Within DFT-r2SCAN, Mg3PtZn [Pmmn] is found to have a unscreened plasma energy of free electrons of 6.65 eV, a least unscreened plasma energy over polarisations of 6.28 eV, a lowest plasmon of 11.40 eV, a plasmonic quality −ε1/ε2 at 633 nm of 1.3, a sunlight absorbed by an opaque piece of 23 % and a daylight through a 10 nm film of 31 %. MoMnRhSi (molybdenum manganese rhodium silicide) [F-43m] was studied in DFT-r2SCAN, where its unscreened plasma energy of free electrons equals 2.57 eV, its lowest plasmon equals 19.42 eV, its sunlight absorbed by an opaque piece equals 46 %, its daylight through a 10 nm film equals 14 % and its mean interband ε2 from 800 to 2500 nm equals 16. Within r2SCAN+U, EuMn7O12 (europium manganese oxide) [Im-3] is found to have a unscreened plasma energy of free electrons of 2.20 eV, a least unscreened plasma energy over polarisations of 2.13 eV, a sunlight absorbed by an opaque piece of 69 %, a daylight through a 10 nm film of 78 % and a mean interband ε2 from 800 to 2500 nm of 8.5. Within DFT-r2SCAN, TiRuRhZn intermetallic [F-43m] is found to have a unscreened plasma energy of free electrons of 4.82 eV, a lowest plasmon of 12.83 eV, a sunlight absorbed by an opaque piece of 43 %, a daylight through a 10 nm film of 20 % and a mean interband ε2 from 800 to 2500 nm of 27.